Calculated properties

| Formula | Space group | Case | Functional | Remark | E_surf [J m-2] | expt. |
|---|---|---|---|---|---|---|
| cubic NiIrSi(110) slab | F-43m | 7.7 Å thick film | HSE | doubtful: it includes the strain energy of another functional's geometry | 2.2 | - |
| tetragonal CdO(110) slab | I4/m | 12.8 Å thick film | r²SCAN | - | 0.5 | CdO (Fm-3m): mean surface energy 0.5 J/m² (rough surface enthalpy from heat of dissolution of powder, heat of solution calorimetry) |